| formula | theory | remark | surface energy [J/m²] |
|---|---|---|---|
| (213̄1) Mo₆SnS₈ Chevrel phase surface | r²SCAN | perhaps lowered by a distortion | 0.50 |